With r2SCAN, we obtain for an In atom (bonded to 6 O; to 5 O without the defect; 3.59 Å from the defect) at interstitial H (charge -1; as H on metal; nearest metals In at 1.8 Å, Zn at 2.0 Å, Ga at 2.9 Å, Ga at 3.0 Å and Ga at 3.2 Å) in amorphous InGaZnO4 (a-InGaZnO4) (remark: such values missed their lab check, which had only other elements; a learned potential made the glass; usually not the lowest form at this charge; includes a lasting rearrangement of the glass) a ¹¹⁵In nuclear quadrupole coupling constant (C_Q) of -286 MHz and an EFG tensor asymmetry of 0.56.